Simulation summary

At the DFT-PBEsol level, InGa3P3As in Cm shows a V/N of 22 Å³ per atom.
According to vdW-DF-cx, ReWTe₄ in P6̄m2 has a net magnetization of 0.1 μ_B/atom.
At the rigid-ion Morse (force field) level, ZnMgGeO₄ in I2₁2₁2₁ (remark: without LO-TO splitting) shows an ω_max(Γ) of 878 cm-1.
At the PBE+D3(BJ) level, Mo₂WTaS₈ in P6̄m2 shows a V/N of 18 Å³ per atom.
According to MACE-MPA-0 (machine-learned potential), In₂W₂PC in Amm2 has a V/N of 17 Å³ per atom.
At the TPSS level, Ba2TiRuO6 in P4/mmm (-0.5% biaxial strain in the (001) plane) (remark: doubtful) shows a highest spin magnetic moment among all atomic sites of 0.710 Bohr magnetons.
At the PBEsol+SOC level, NbRe2 in P-3m1 shows a D(E) averaged from about 0.2 eV below to about 0.2 eV above EF of 0.834 states/eV per atom and a mean magnitude of the group velocity on the Fermi surface of 4.885 10⁵ m/s.
At the DFT-r2SCAN level, VTiNb₂O₈ in Cmm2 shows a V/N of 11 Å³ per atom.